Calculations on Zr2ScYP4 (P2/m) with DFT (r2SCAN) yield an ε_2^inter(3 eV) of 10 and an ε_2^inter(5 eV) of 9.9.

Calculations on AuSnAs2 (C2/m) with DFT (r2SCAN) yield an ε_2^inter(3 eV) of 18 and an ε_2^inter(5 eV) of 6.9.

Calculations on IrNi2Ta (Cmcm) with DFT (r2SCAN) yield an ε_2^inter(0.5 eV) of 38, an ε_2^inter(0.75 eV) of 35, an ε_2^inter(1 eV) of 39, an ε_2^inter(1.25 eV) of 47, an ε_2^inter(1.5 eV) of 45 and an ε_2^inter(2 eV) of 33.

Calculations on Sn6In2Sr (Cmmm) with DFT (r2SCAN) yield an ε_2^inter(3 eV) of 9.9 and an ε_2^inter(5 eV) of 2.9.

Calculations on PdFeTi6 (C2/m) with DFT (r2SCAN) yield an ε_2^inter(0.5 eV) of 63, an ε_2^inter(0.75 eV) of 49, an ε_2^inter(1 eV) of 45, an ε_2^inter(1.25 eV) of 39, an ε_2^inter(1.5 eV) of 37 and an ε_2^inter(2 eV) of 27.

Calculations on Pt4Ba2Sb3As (P-4m2) with DFT (r2SCAN) yield an ε_2^inter(3 eV) of 8.3 and an ε_2^inter(5 eV) of 7.9.

Calculations on GaPdScY (Amm2) with DFT (r2SCAN) yield an ε_2^inter(3 eV) of 9.5 and an ε_2^inter(5 eV) of 7.4.

Calculations on Sr2Au5Zn5 (Pmmm) with DFT (r2SCAN) yield an ε_2^inter(0.5 eV) of 97, an ε_2^inter(0.75 eV) of 44, an ε_2^inter(1 eV) of 27, an ε_2^inter(1.25 eV) of 15, an ε_2^inter(1.5 eV) of 13 and an ε_2^inter(2 eV) of 9.6.